Calculated properties

FrPb2F5 in I4/mmm | GGA-PBEsol | calculated band gap: 3.54 eV
Ca₂PdAuP₂ in Amm2, orthorhombic | DFT-LDA | calculated band gap: 0.00 eV